Calculated properties

Formula; Space group; System; Functional; Result
1T-VTe₂; -; -; MS0; calculated band gap 0.00 eV
hexagonal WSi₂; -; -1.6% uniaxial strain along [1-100]; HSE06; calculated minimum direct energy gap 1.087 eV
monoclinic In₅BiS₉; #8; -; r2SCAN+D3(BJ); calculated band gap 1.56 eV
monoclinic ordered MgS₀.₂₅Se₀.₅Te₀.₂₅; #5; -; HSE06; volume per atom 26.9 A^3/atom